At the B3LYP-D4/C-PCM level, the first transition state in the aqueous cleavage of the Al-N bond of Al(OH)2(H2O)-NHAl(OH)2(H2O) (a cluster model of AlN) by two HF (3 further explicit waters, etchant at 1 mol/L, its parts already together, a path on which the metal first binds the new group; at this point: Al-F forms) shows a Al-N distance (bond to the leaving group) of 1.914 Å, a magnitude of the imaginary frequency of 114 cm-1, a Al-F distance (forming bond) of 2.541 Å and an angle between the forming bond and the bond to the leaving group of 78 degrees.